Q: What does HSE06 give for an As-on-Hf substitution (AsHf) in monoclinic hafnia [P2$_{1}$/c] (overall spin moment 0 μB when the defect charge is +1, 1 μB when it is 0) (remark: one charge is never the lowest (negative U); the host also self-traps holes; such energies were too low in their lab check)?
A: The classical (Franck-Condon) emission energy for radiative hole capture at charge 0 is 0.78 eV and the vertical hole photoionization energy of the defect in charge state +1 is 5.00 eV.